Simulation summary

Compound	Symmetry	Case	Functional	Remark	Result
Sr2C3	#58	-	GLLB-SC	doubtful	direction-averaged hole mass m_h (harmonic mean) 1.900 m0
Ta5Pt	#65	cell parameters taken from V5Pt	r²SCAN	-	avg. NN distance r_NN 2.543 angstrom; d_avg (Ta site to first-shell neighbours) 2.746 angstrom